Simulation summary

Q: What does r2SCAN give for an O vacancy near the interface of amorphous SiO2 on amorphous InGaZnO4 (0.8 Å into the amorphous InGaZnO4 from interface 1) (remark: one site in one model; one charge is only metastable; a lower structure may be missing; the same calculation in HSE06 missed its lab check)?
A: The (+2/+1) charge transition level above the VBM of amorphous InGaZnO4 is 2.67 eV.

Q: What does HSE06 give for a Ga vacancy decorated with 3 H near the a-Al2O3/a-InGaZnO4 heterointerface (z = 0.4 Å into amorphous InGaZnO4, with z = 0 at interface 1) (remark: one site in one model; a metastable level; includes a wider rearrangement of the stack; this method missed its lab check)?
A: The (+4/+3) charge transition level above the VBM of amorphous InGaZnO4 is 2.14 eV and the (+3/+2) charge transition level above the VBM of amorphous InGaZnO4 is 1.11 eV.